crystal  symmetry  method  bulk modulus B [GPa]
TaNb2  Fmmm, no. 69  PET-OMat-S (machine-learned potential)  173